Simulation summary

Calculations on a 2D form of BiSbS₃ (+1.6% biaxial strain in its plane) with GLLB-SC yield a theoretical bandgap of 1.6 eV.

With HSE06@PBE, we obtain for Ga₂BP₃ (Imm2, no. 44) (+1.5% biaxial strain in the (001) plane) a theoretical bandgap of 1.4 eV.